Compound & Case & Method & Remark & Overall reaction energy, separated reactants to separated products [eV] \\
\hline
bare Ru(0001) slab & reaction [C4H9S]* + AlCl3 → Cl* + [C4H9S]AlCl2* at a full inhibitor layer of butanethiol (bound by BuSH → C4H9S* + ½ H2; 5.7 per nm²), less one molecule per cell,, 1.57 nm² cell & r2SCAN+rVV10 & not checked against measurements; the separated products may be too high & 0.86 \\